We ran MGGAC on SrN6(010) (space group Fddd, #70) (14.4 Å slab) and found that its IP is 6.00 eV.

When TlCdCrCl6(11-20) (space group P312, #149) (9.7 Å slab) is calculated with r2SCAN+rVV10, the IP is 7.19 eV.

We ran DFT (LDA) on a freestanding sheet of Ca2HgBr6 (space group C2/m, #12) (4-layer slab) and found that its IP is 7.28 eV.

When RbCaF3(100) (space group P4/mbm, #127) (12.5 Å slab) is calculated with DFT (LDA), the IP is 7.21 eV.

When Sc4SnC2Se(11-20) (space group P-6m2, #187) (8.5 Å slab) is calculated with mTASK, the IP is 3.12 eV.

We ran DFT-PBEsol on the (010) surface of Pb7S5Se2 (space group P-1) (8.5 Å film) and found that its IP is 4.43 eV.

When CaMnOS(100) (space group Cmc21, #36) (5.6 Å slab) is calculated with HISS (remark: not the ground state), the IP is 5.02 eV.

We ran r2SCAN+D3(BJ) on a freestanding sheet of SnSSe (space group P2/m, #10) (1 layer thick) and found that its IP is 6.49 eV.

When In2Al3P5(11-20) (space group R3m, #160) (8.0 Å slab) is calculated with hybrid DFT (HSE06), the IP is 5.98 eV.

We ran r2SCAN+D4 on BaSr2O3(100) (space group Immm, #71) (9.2 Å slab) and found that its IP is 2.96 eV.

When a freestanding sheet of SiSbSe3 (space group R-3, #148) (1 layer thick) is calculated with r2SCAN+D3(BJ), the IP is 5.56 eV.

When the (111) surface of Ba2OsH6 (space group Fm-3m) (4.6 Å film) is calculated with vdW-DF2, the IP is 2.20 eV.

When Th2Al2C3(010) (space group Pnnm, #58) (5.8 Å slab) is calculated with optPBE-vdW, the IP is 3.41 eV.

We ran PBEsol+U+SOC on MgMn2F6(0001) (space group R-3, #148) (10.1 Å slab) and found that its IP is 7.46 eV.

When SrZnAsF(100) (space group P4/nmm, #129) (8.1 Å slab) is calculated with DFT (LDA), the IP is 3.82 eV.

We ran DFT-PBEsol on a (010) film of Ca2VO4 (about 14 Å thick (on the ordered crystal's own axes), with Mg for the outermost Ca) and found that its IP is 3.76 eV.

We ran hybrid DFT (HSE06) on Sr2Ca2SbBiO(100) (space group I4mm, #107) (4.8 Å slab) and found that its IP is 3.24 eV.

When wolframite-type GaNbO4(010) (5.6 Å slab) is calculated with HISS+SOC (remark: doubtful: the cells may differ in a second way, such as a distortion that only some of them made, so their differences needn't come from the stated change), the IP is 9.27 eV.

When a freestanding sheet of WSTe (space group P63mc, #186) (2-layer slab) is calculated with rev-vdW-DF2 (remark: doubtful), the IP is 3.36 eV.

When the (110) surface of SiN2 (space group Pa-3) (7.9 Å film) is calculated with DFT (r2SCAN), the IP is 5.70 eV.

We ran DFT (r2SCAN) on clinopyroxene NaFeGe2O6(001) (10.5 Å slab) (remark: not the ground state) and found that its IP is 6.61 eV.

When InGaAlP3(010) (space group Cc, #9) (17.8 Å slab) is calculated with HISS, the IP is 6.08 eV.

When the (100) surface of InMnF3 (space group Ama2) (6.1 Å film) is calculated with hybrid DFT (HSE06) (remark: not the ground state), the IP is 6.00 eV.

When Cd5OS4(100) (space group I-4m2, #119) (8.1 Å slab) is calculated with optPBE-vdW (remark: doubtful: the cells may differ in a second way, such as a distortion that only some of them made, so their differences needn't come from the stated change), the IP is 5.95 eV.